Calculated properties

According to RPBE//rev-vdW-DF2, the reaction of adsorbed NH3 with adsorbed Cl to give adsorbed NH2 and adsorbed HCl on Mo(110) pre-covered with 5.3 Cl atoms per nm² (1.12 nm² cell) (remark: not checked against measurements; the layer rearranges into a higher form than its reference, and a lower one may exist; an adsorbed state may be short-lived) has a reaction energy (each species adsorbed separately) of 1.25 eV.
According to r2SCAN+rVV10//rev-vdW-DF2, the reaction TiF* + H* → Ti* + HF* on Si-terminated C54-TiSi2(111) (remark: this method puts whole depositions too far uphill) has a reaction energy (each species adsorbed separately) of 2.22 eV.
At the HSE06-D3(BJ)//r2SCAN+rVV10 level, the reaction NH3(g) → NH2* + H* (dissociative adsorption; NH2 goes to the Si atom and H to the Ge atom) at neighbouring atoms of two dimers in one row (bare Si and bare Ge) on clean Si(001)-(2×1) surface (2.36 nm² cell) (remark: not checked against measurements; a state with two lone dangling bonds may have a lower, spin-polarized form) shows a reaction energy (from the separated reactants to the product) of -1.61 eV.
At the ωB97M-V//r2SCAN+rVV10 level, the reaction O-H* + O-WF5* → (O)2WF4* + HF (later ligand exchange; following O-H* + WF6 → O-WF5* + HF; the grafted W is bonded to one O and one OH of the surface) on amorphous InGaZnO4 surface bearing 6.9 OH groups per nm² (1.16 nm² cell) (remark: not checked against measurements; one patch of a glass that a learned potential made) shows a reaction energy (to the separated products) of 0.42 eV, a reaction energy (to the adsorbed products, before desorption) of 0.21 eV and a desorption energy of the gaseous product of 0.21 eV.
At the rev-vdW-DF2 level, the reaction CH3C(CH)CHC(CH3)CH2O* + O* → CH3C(C)CHC(CH3)CH2O* + OH* on the Ru(0001) surface (remark: not checked against measurements) shows a reaction energy (each species adsorbed separately) of 0.34 eV.
At the RPBE//rev-vdW-DF2 level, CH2CNHCH2* → CH2CNHCH* + H* on Rh(111) (remark: not checked against measurements) shows a reaction energy (each species adsorbed separately) of -0.04 eV.
According to optB88-vdW//rev-vdW-DF2, CH2CC(C)CHCHC(ads) → CH2CCCHCHC(ads) + C(ads) on mixed-terminated (Ni/Si) NiSi(111) (remark: not checked against measurements; the surface itself rearranges) has a reaction energy (each species adsorbed separately) of 0.20 eV.
At the optB88-vdW//rev-vdW-DF2 level, the reaction SiI3CH3* → SiI2CH3* + I* on Si-terminated hexagonal MoSi2(10-11) (remark: not checked against measurements; the surface itself rearranges) shows a reaction energy (each species adsorbed separately) of -1.21 eV.
According to optB88-vdW//r2SCAN+rVV10, the reaction O-H* + benzaldehyde → O-(benzaldehyde·H)* on a-HfO2 with an OH site density of 6.7 sites/nm² (1.19 nm² cell) (remark: not checked against measurements; one patch of a glass that a learned potential made) has a reaction energy (from the separated reactants to the adsorbed products) of -0.68 eV.
At the r2SCAN+rVV10//rev-vdW-DF2 level, SiClI3* dissociation to SiI3* + Cl* on Ni-terminated δ-Ni2Si(100) (cell axes ordered b < a < c) (remark: not checked against measurements) shows a reaction energy (each species adsorbed separately) of -1.60 eV.
According to optB88-vdW//rev-vdW-DF2, the reaction AlH2(iPr-amd)* → AlH(iPr-amd)* + H* on Al/Ni-terminated NiAl(110) (iPr-amd: N,N'-diisopropylacetamidinate) (remark: this method puts whole depositions too far uphill) has a reaction energy (each species adsorbed separately) of -0.14 eV.
At the r2SCAN+rVV10//rev-vdW-DF2 level, CH2CH* → CH2C* + H* on Cu(111) (remark: not checked against measurements) shows a reaction energy (each species adsorbed separately) of 0.28 eV.
According to RPBE//rev-vdW-DF2, the reaction Al(CH3CH(CH2)CH3)3* → Al(CH3CH(CH2)CH3)2* + CH3CH(CH2)CH3* on Al-terminated Al3Ti(110) (remark: this method puts whole depositions too far uphill) has a reaction energy (each species adsorbed separately) of -0.72 eV.
At the PBE0-D3(BJ) on r2SCAN+rVV10 geometries level, the reaction Y-O + H2O → Y-OH + H-O of one molecule with one Y-O bond in Y2O3 glass (at one 2.18 Å bond picked as typical, with the attacked Y bonded to 6 O, and the leaving O to 5 Y at angles of 85°, 103°, 118° and 150° to the bond) (remark: the same calculation in r2SCAN+rVV10 missed its lab check on reaction energies; a learned potential made the glass; other bonds change too; the search is unsure in glasses with a metal; the molecule falls apart with no barrier; the attacked bond doesn't fully break) shows a reaction energy (from the free gas and the empty glass, negative if favourable) of -1.33 eV.
At the RPBE//rev-vdW-DF2 level, the conversion of Ta(NH2)Br* to Ta(HBr)(NH)* on N-terminated ε-TaN(10-11) (remark: this method puts whole depositions too far uphill) shows a reaction energy (each species adsorbed separately) of 2.15 eV.
According to RPBE//rev-vdW-DF2, CH3NCCH2_ads → CH2CNCH2_ads + H_ads on aluminum-terminated RuAl(100) (remark: not checked against measurements) has a reaction energy (each species adsorbed separately) of 0.28 eV.